DFT results

r²SCAN predicts that Al3 Fe1 Hf2 in P4_332, #212 has an energy of the lowest non-ferromagnetic order relative to the ferromagnetic state of -131 meV per magnetic atom.
r2SCAN+U gives Er1 Ni2 O5 Sc1 in P-1, #2 (remark: 4f moments left out) an energy of the lowest non-ferromagnetic order relative to the ferromagnetic state of -59 meV per magnetic atom.
r2SCAN+U gives Cu4 Fe1 Ga3 O11 Rh2 in P3m1, #156 an energy of the lowest non-ferromagnetic order relative to the ferromagnetic state of -8 meV per magnetic atom.
r2SCAN+rVV10 gives NiAs-type VTe an energy of the lowest non-ferromagnetic order relative to the ferromagnetic state of -159 meV per magnetic atom.
r2SCAN+U predicts that Al4 Cr1 Cu8 Ge1 O14 in Cm, #8 has an energy of the lowest non-ferromagnetic order relative to the ferromagnetic state of -33 meV per magnetic atom.
r²SCAN gives K1 Ni1 O2 in C2/m, #12 (remark: the magnetic order is undecided) an energy of the lowest non-ferromagnetic order relative to the ferromagnetic state of 0.0 meV per magnetic atom.
r²SCAN gives Nb2 O9 V4 in P-3c1, #165 an energy of the lowest non-ferromagnetic order relative to the ferromagnetic state of -257 meV per magnetic atom.
r2SCAN+U+rVV10 gives CuCrF8 in Cmcm (remark: the magnetic order is undecided) an energy of the lowest non-ferromagnetic order relative to the ferromagnetic state of -71 meV per magnetic atom.
r²SCAN gives Cu2 Fe1 Ge4 Sr4 Zn1 in P3m1, #156 an energy of the lowest non-ferromagnetic order relative to the ferromagnetic state of -105 meV per magnetic atom.
r2SCAN+U gives MnFeF5 in C2/c an energy of the lowest non-ferromagnetic order relative to the ferromagnetic state of -86.5 meV per magnetic atom.
r²SCAN predicts that Cr2 Fe1 P3 in P2_1/c, #14 has an energy of the lowest non-ferromagnetic order relative to the ferromagnetic state of 10 meV per magnetic atom.
r²SCAN gives Cu3VO6 in P-1 an energy of the lowest non-ferromagnetic order relative to the ferromagnetic state of -33 meV per magnetic atom.
r2SCAN+rVV10 gives Rb2CuPd2S4 in Pm an energy of the lowest non-ferromagnetic order relative to the ferromagnetic state of -10 meV per magnetic atom.
r²SCAN gives Fe1 Os1 Y1 in Imma, #74 an energy of the lowest non-ferromagnetic order relative to the ferromagnetic state of 64 meV per magnetic atom.
r²SCAN predicts that Al2 Fe3 Ga1 in C2/m, #12 has an energy of the lowest non-ferromagnetic order relative to the ferromagnetic state of -127 meV per magnetic atom.
r²SCAN gives Fe1 Pt2 W1 in I4/mmm, #139 an energy of the lowest non-ferromagnetic order relative to the ferromagnetic state of 6 meV per magnetic atom.
r2SCAN+U predicts that Fe6InRh5O18 in P-31m (remark: the magnetic order is undecided) has an energy of the lowest non-ferromagnetic order relative to the ferromagnetic state of -247 meV per magnetic atom.
r2SCAN+U predicts that SrCa3Cr4O8 in P4/mmm has an energy of the lowest non-ferromagnetic order relative to the ferromagnetic state of -343 meV per magnetic atom.
r2SCAN+rVV10 gives Cl3 Cr1 H4 N1 in Cc, #9 an energy of the lowest non-ferromagnetic order relative to the ferromagnetic state of -24 meV per magnetic atom.
r²SCAN predicts that Na2OsF7 in Fd-3m has an energy of the lowest non-ferromagnetic order relative to the ferromagnetic state of -6 meV per magnetic atom.
r²SCAN gives Gd2IrO5 in C2/m an energy of the lowest non-ferromagnetic order relative to the ferromagnetic state of -4 meV per magnetic atom.
r2SCAN+U predicts that F5 Mn2 in C2/m, #12 has an energy of the lowest non-ferromagnetic order relative to the ferromagnetic state of -8 meV per magnetic atom.
r2SCAN+U gives Gd2MnCrO6 in P21/c an energy of the lowest non-ferromagnetic order relative to the ferromagnetic state of -14 meV per magnetic atom.
r2SCAN+rVV10 gives La2FeRhTe6 in P21/m (remark: the magnetic order is undecided) an energy of the lowest non-ferromagnetic order relative to the ferromagnetic state of -3 meV per magnetic atom.